Simulation summary

With r2SCAN, we obtain for CSi7 (Amm2) (-1.2% isotropic strain within the (100) plane) a longest distance from C to its first shell of neighbours of 2.133 Å and a strain normal to the (100) plane of 0.722 %. With PET-OMAD-S (machine-learned potential), we obtain for SrBiO2I (Cmcm) (-1.5% axial strain in the [100] direction) an energy relative to the unstrained cell of 1.320 meV/atom and a uniaxial stress, positive in tension of -1.264 GPa. With LDA, we obtain for LiMgAuSn (F-43m) a density of states within about 0.2 eV of the Fermi level of 0.178 states/eV per atom and a mean Fermi velocity of 8.112 10⁵ m/s. With PBEsol, we obtain for HfTaPd2Si4 (Pm) (+2% isotropic strain within the (100) plane) a theoretical band gap of 0.0 eV.